Formula, Case, Method, Remark, e²Qq/h (⁵⁵Mn) [MHz]
hexagonal GaN, "Ge_Ga–Mn_Ga pair, charge +1, spin 2, about C1 symmetry, nucleus: Mn with 4 N at 1.92 to 2.08 Å, part of the defect and with the most spin", r2SCAN on HSE06 geometries, not checked against measurements, 88.2